{"formula": "perovskite YTiO3", "case": "neutral missing oxygen atom, O-rich growth conditions", "xc": "r2SCAN", "defect formation energy [eV]": 6.5}